First-principles data

Calculations on TiOsP (space group P-62m) (r2SCAN-optimized geometry) with HSE06 + Boltzmann transport with a constant relaxation time (remark: the same calculation in r2SCAN missed its lab check on Hall coefficients for a constant mean free path; a component's sign depends on the scattering that is assumed; so anisotropic that a polycrystal's value can lie far from the mean) yield an ordinary weak-field Hall coefficient at 295 K (negative if electron-like) (field along a) of 3.37 ×10⁻¹⁰ m³/C, an ordinary weak-field Hall coefficient at 295 K (negative if electron-like) (field along c) of 11.7 ×10⁻¹⁰ m³/C and an ordinary weak-field Hall coefficient at 295 K (negative if electron-like) (averaged over directions) of 6.14 ×10⁻¹⁰ m³/C.

With transition-state theory on r²SCAN+rVV10, we obtain for the reaction [C5H7O2]* + Ru(dmbd)(CO)3 → [C5H7O2]Ru(dmbd)(CO)2* + CO (Ru(dmbd)(CO)3 = tricarbonyl(2,3-dimethylbutadiene)ruthenium) at a full inhibitor layer of acetylacetone (enol) (bound by Hacac → C5H7O2* + ½ H2; 3.4 per nm²) on TiN (100), bare (1.78 nm² supercell, gas pressure 10 Pa) (remark: not checked against measurements; from a constrained structure, not a true saddle; its electronic state is in doubt; with estimated vibrations) a log10 of the prefactor of the reaction from the adsorbed state in s⁻¹ (250 °C) of 11.1 and a log10 of the rate constant of the reaction from the adsorbed state in s⁻¹ (250 °C) of -39.7.

Calculations on a nearest-neighbor Ge(In)–N(O) pair in c-diindium trioxide (charge +1, spin 1/2, on the In site with 6 O at a mean 2.18 Å, about C1 symmetry, nucleus: In with 5 O at 2.10 to 2.26 Å and 1 N at 2.50 Å, 2.5 Å from the atom with the most spin) with PBEsol on HSE06 geometries (remark: this charge is never the stable one) yield a quadrupole coupling eQVzz/h of ¹¹⁵In of -169 MHz and a net spin on the atom (in its Voronoi cell) of 0.014 electrons.

With ωB97M-V//ωB97X-D3(BJ), we obtain for gaseous TaFCl (name: chlorofluorotantalum) (remark: not checked against measurements; a ground state's spin is unsure) a vertical ionization energy of 8.28 eV, an adiabatic ionization energy of 7.85 eV, a vertical electron affinity of 1.58 eV, an adiabatic electron affinity of 1.60 eV and an anion vertical detachment energy of 1.66 eV.

Calculations on Heusler Cu2ZrAl with PBEsol (remark: not checked against measurements) yield an electron-phonon coupling constant λ of 0.379, a transport electron-phonon coupling constant λ_tr of 0.446 and a logarithmic average phonon energy ω_log of 12.1 meV.

Calculations on the Al vacancy on Al/Pt-terminated fluorite PtAl2(110) (ideal cut) with PBEsol (remark: not checked against measurements; this ideal face wouldn't be stable in equilibrium) yield an effective formation energy (against the bulk, stoichiometric crystal at 300 °C) of 1.16 eV.

Calculations on the reaction Mo(CO)6 → Mo(CO)5* + CO at a full inhibitor layer of 2,2,6,6-tetramethyl-3,5-heptanedione (enol) (bound by Hthd + OH* → C11H19O2* + H2O; 1.4 per nm²) on a-SiO2 with a surface OH coverage of 4.1 per nm² (1.45 nm² of surface per supercell) with r²SCAN+rVV10 (remark: an unconfirmed saddle; one patch of a glass that a learned potential made; the reference layer relaxed to a lower form; the slab has a lower form) yield a Bader charge of the reacting O atom at the transition state of -1.47 e, a Bader charge of the reacting Mo atom at the transition state of 1.43 e and a Bader charge of the reacting C atom at the transition state of 1.19 e.

Calculations on an O atom (bonded to 1 Ga and 2 Zn; 3.27 Å from the defect) at an O vacancy holding one H (charge -1; as H on metal; the missing O was bonded to 2 Ga and 2 Zn; nearest metals Ga at 1.3 Å, Zn at 1.8 Å, Zn at 2.1 Å, Zn at 3.2 Å and Zn at 3.4 Å) in amorphous Ga-Zn oxide (Ga:Zn = 1:1) with r2SCAN (remark: not checked against measurements; a learned potential made the glass; metals trap two of the electrons, and in HSE06 such forms are almost never as stable as charge +1; without the cell's charged background, about 0.2 eV higher per unit of positive charge; with the core hole its sign may differ) yield an initial-state O 1s binding-energy shift (relative to its element's mean in the defect-free film) of -0.94 eV and an initial-state O 1s binding-energy shift (relative to the same atom without the defect) of -0.52 eV.